formula  space group  system  theory  remark  result
AsAuC2Hf4  P-6m2, #187  -  r2SCAN  -  ΔE_f -1.0 eV atom⁻¹
copper zinc chloride (Cu2ZnCl4)  P-42m, #111  -  r2SCAN+SOC  -  harmonic mean of the directional hole effective masses 2.185 m_e
ISY  R-3m, #166  -  optB88-vdW  -  average volume per atom 31 Å³/atom
Al2AsGa3Sb4  Imm2, #44  -  LDA  doubtful: it includes the strain energy of another functional's geometry  ΔE_f -0.2 eV atom⁻¹
HfScTi2P2  P4mm  -  HSEsol  -  electronic density of states near the Fermi level (within about 0.4 eV) 0.397 states/eV per atom; ω_max(Γ) of the simulation cell 416.9 cm-1
scandium phosphide (Sc2P)  P4/nmm, #129  -  PBEsol  without LO-TO splitting  ω_max(Γ) 324 cm-1
CSi5  P2/m, #10  -  r2SCAN  without LO-TO splitting  ω_max(Γ) 791 cm-1
manganese iron nitride (Mn2Fe2N)  P4/mmm, #123  -  HISS  -  computed bandgap energy 0.0 eV
Na2Mg2PBi  P4mm  -  r2SCAN  -  electron band mass 0.17 m_e
KAg3ZrSe4  P-43m  -  PBEsol  -  ΔE_f -0.7 eV atom⁻¹
Al2As2GaP  Cm, #8  -  evGW0@r2SCAN  -  computed bandgap energy 2.2 eV
Ca4ClIN2  P-6m2, #187  under uniaxial strain of -1% in the [11-20] direction  PET-OMat-S (machine-learned potential)  -  average volume per atom 21 Å³/atom